With r2SCAN+U, we obtain for a neutral V vacancy in MgV4O9 in P4/n (V-rich) a defect formation energy of 5.19 eV.